DFT results

## bare TiN(100), C atom (bonded to 3 H and C; 4.3 Å above the adsorbate-free surface's top heavy atom) of intact adsorbed tBuCOOH, coverage 0.86 per nm²
r2SCAN+rVV10 results
remark: at best metastable, as a reacted form is lower
bond length C-H: 1.09 Å
bond length C-C: 1.53 Å

## OH-terminated amorphous SiO2 (4.1 OH nm⁻²), C atom (in CH3In; bonded to 3 H and In) of the adsorbed product of the step O-H* + O-InMe2* → (O)2InMe* + CH4 (earlier: InMe3 binds at O-H and loses Me as CH4), at a coverage of 0.69/nm²
r2SCAN+rVV10 results
remark: one small patch, and a learned potential made the glass; the surface is metastable, as it has a lower form; the product may have lower forms
bond length C-H: 1.09 Å
bond length C-In: 2.11 Å
height above the adsorbate-free surface's top heavy atom: 2.2 Å

## bare Si(100) p(2×2) surface with tilted dimers, C atom (in CH3Al; bonded to 3 H and Al) of reacted AlHMe2 (split into CH4Al (on Si) and CH3 (on Si)), at a coverage of 0.85/nm²
r2SCAN+rVV10 results
remark: other products may be lower
bond length C-H: 1.09 Å
bond length C-Al: 1.94 Å
height above the adsorbate-free surface's top heavy atom: 3.4 Å

## clean Ir(111) surface, C atom (bonded to H and 2 C, and to Ir of the surface; C-C 1.49 to 1.51 Å, C-surface Ir 2.08 Å; one of 2 alike) of intact adsorbed CoCp2, at a coverage of 0.98/nm²
r2SCAN+rVV10 results
remark: partly dissociated, with a bond stretched by over 18%
bond length C-H: 1.10 Å
height above the adsorbate-free surface's top heavy atom: 2.1 Å